First-principles data

PET-OMAD-S (machine-learned potential) gives Al2B3N4P in Imm2 a Θ_D (elastic) of 1106 K.

HSE gives Ir1 Rh1 Se6 Sr1 in P312 (remark: without LO-TO splitting) a top zone-centre optical mode of 223 cm⁻¹.